{"formula": "D8m pentatungsten trisilicide", "xc": "r2SCAN", "shear modulus μ [GPa]": 107, "Young's modulus of elasticity [GPa]": 284}
{"formula": "Ba3Bi2O", "sg": "Cmcm", "xc": "r²SCAN+rVV10", "shear modulus μ [GPa]": 19, "Young's modulus of elasticity [GPa]": 47}
{"formula": "hexagonal B3ReU", "sg": "P63/mmc", "xc": "r2SCAN", "shear modulus μ [GPa]": 195, "Young's modulus of elasticity [GPa]": 465}
{"formula": "rhombohedral Sb10Se3", "sg": "R-3m", "xc": "r²SCAN+rVV10", "shear modulus μ [GPa]": 24, "Young's modulus of elasticity [GPa]": 60}